ωB97M-V/SMD//B3LYP-D4 gives Si nitride Si-N bond cleavage by H₃PO₄ + H₃O⁺ (Si(NH₂)₃-NHSiH₃ cluster, water as solvent) (3 further explicit waters, etchant at 1 mol/L, its parts already together, associative path) (remark: this method missed its lab check; the change with temperature is unreliable; probably overstates the barrier, as another protonated group would leave first; ωB97M-V's Si-N barriers are far below those from measured etch rates) a ΔG‡ at 80 °C (maximum rise in G from the reactants or any prior minimum) of 41.8 kJ/mol, a log10(k_Eyring/s⁻¹) per bond at 80 °C with 1 mol/L pre-associated etchant of 6.7, a ΔG‡ at 160 °C (maximum rise in G from the reactants or any prior minimum) of 41.2 kJ/mol and a log10(k_Eyring/s⁻¹) per bond at 160 °C with 1 mol/L pre-associated etchant of 8.0. DFT-PBEsol predicts that polar orthorhombic (Pca21) HfO2 with Y on 6.25% of the cation sites, Gd on 6.25% of the cation sites and compensating vacancies on 3.12% of the O sites (stress-free, one quasi-random Hf28Y2Gd2O62 cell) (remark: not checked against measurements) has a direction-averaged optical permittivity of 4.99.